Simulation summary

With LDA, we obtain for NbMo2Si6 [C222, No. 21] (biaxial ε∥ = +1%, (001) plane) an electronic DOS in a window of about ±0.2 eV centered on the Fermi energy of 0.286 states/eV per atom.
Calculations on Pd2B [Pnnm, No. 58] (-3.6% biaxial strain parallel to (100), zero out-of-plane strain) with LDA yield an electronic DOS in a window of about ±0.2 eV centered on the Fermi energy of 0.249 states/eV per atom.
With r2SCAN+rVV10, we obtain for TaZnSi2 [P4/mmm, No. 123] (keeping the TaZnAl2 lattice) an electronic DOS in a window of about ±0.2 eV centered on the Fermi energy of 0.579 states/eV per atom.
With r2SCAN+SOC, we obtain for CaPdAl [P4/nmm, No. 129] an electronic DOS in a window of about ±0.2 eV centered on the Fermi energy of 0.528 states/eV per atom.
With r2SCAN+SOC, we obtain for B2 TiAl [Pm-3m] an electronic DOS in a window of about ±0.2 eV centered on the Fermi energy of 0.956 states/eV per atom.
Calculations on Mn2B2Si [Cmmm] (-0.8% biaxial strain in the (001) plane) with SCAN+rVV10 yield an electronic DOS in a window of about ±0.2 eV centered on the Fermi energy of 0.289 states/eV per atom, an E_strained − E_unstrained of 2.560 meV per atom and a ⟨σ∥⟩ (tension positive) of -5.710 GPa.
Calculations on Zr2AgSi [P4/mmm, No. 123] (keeping the Zr2AgAl lattice) with LDA yield an electronic DOS in a window of about ±0.2 eV centered on the Fermi energy of 0.725 states/eV per atom and a mean Fermi velocity ⟨vF⟩ of 3.930 10⁵ m/s.
With r2SCAN-L, we obtain for PtLiZn [I4mm, No. 107] an electronic DOS in a window of about ±0.2 eV centered on the Fermi energy of 0.370 states/eV per atom and a mean Fermi velocity ⟨vF⟩ of 6.239 10⁵ m/s.
Calculations on V2Al3 [C2/m, No. 12] (ε = +2% along [001], all other strain components zero) with MN15-L yield an electronic DOS in a window of about ±0.2 eV centered on the Fermi energy of 0.332 states/eV per atom.
With r2SCAN, we obtain for AgNiP [P-6m2, No. 187] an electronic DOS in a window of about ±0.2 eV centered on the Fermi energy of 0.662 states/eV per atom and a mean Fermi velocity ⟨vF⟩ of 4.577 10⁵ m/s.
Calculations on Cu2STe [P-4m2] (+0.8% biaxial strain in the (100) plane) with r2SCAN-L yield an electronic DOS in a window of about ±0.2 eV centered on the Fermi energy of 0.671 states/eV per atom, a mean Fermi velocity ⟨vF⟩ of 4.380 10⁵ m/s, an E_strained − E_unstrained of 0.249 meV per atom and a ⟨σ∥⟩ (tension positive) of 0.617 GPa.
Calculations on TiMoRu3Ni3 [P4mm, No. 99] with HSE06 yield an electronic DOS in a window of about ±0.2 eV centered on the Fermi energy of 0.527 states/eV per atom.